Task: estimate the r2SCAN+rVV10, from the optical spectrum result for ZnYSi (P63/mmc).
Answer: intraband plasma frequency 4.40 eV

Task: estimate the r2SCAN, from the optical spectrum result for CuLi4H3 (R-3m).
Answer: intraband plasma frequency 4.23 eV

Q: What does r2SCAN+rVV10, from the optical spectrum give for Ta4O5 (Cmmm)?
A: The intraband plasma frequency is 3.44 eV.

Q: What does r2SCAN, from the optical spectrum give for In4ZnPd6Li (P-3m1)?
A: The intraband plasma frequency is 7.23 eV.